Crystal	Space group	Case	measured	Theory	Remark	Result
monoclinic AlPS₂Se₂	C2	-	-	LDA	-	computed band-gap energy 1.2 eV
SrSiAsP	I212121	-	-	PBEsol	-	mean atomic volume 23 Å³ per atom
tetragonal AlNiPt₂	P4/mmm	-	-	vdW-DF-C09	-	electronic DOS in a window of about ±0.4 eV centered on the Fermi energy 0.802 states/eV per atom; spin polarisation in the vicinity of the Fermi level -12.63 %; largest on-site spin moment 0.294 μ_B
Au2Ag2Al	I4/mmm	-	-	PBEsol	-	ΔHf -0.2 eV atom⁻¹
rhombohedral Mg₂Zn₃SSe₄	R3m	-	-	HSE06	-	computed lowest direct bandgap 2.694 eV
Mg4InGaAs2N8	Pm	on the lattice of Mg4InGaSb2N8	-	r2SCAN	-	nearest-neighbor distance averaged over all atoms 1.934 Å; average nearest-neighbor distance at the 4-coordinate As site 1.842 Å
orthorhombic Mg₃Hf₃NiPd₅	Cmm2	at 8 GPa	-	PET-MAD-S 1.6 (machine-learned potential)	-	lowest zone-centre optic mode frequency (negative when imaginary) 41.07 cm-1
monoclinic HfTaPdSi₂	Cm	-	-	HSE06	-	electronic DOS in a window of about ±0.4 eV centered on the Fermi energy 0.247 states/eV per atom; E_mix (ref. Hf₂PdSi₂ and Ta₂PdSi₂, both Immm) -17.08 meV/atom
ScSbO4	Cmmm	-	-	HSE06+BSE	-	n_BSE(589 nm) 2.086
cubic ScZrRhCu	F-43m	-	-	HSE06	-	computed band-gap energy 0.0 eV
cubic Cu₂Sb	Fm-3m	-	Cu2Sb (P4/nmm): formation enthalpy = -2.75 kcal/mol	r2SCAN	-	ΔHf 0.1 eV atom⁻¹
tetragonal Rb₂ZrClI₄Br	I4mm	-	-	PBEsol	doubtful	me* 0.99 m0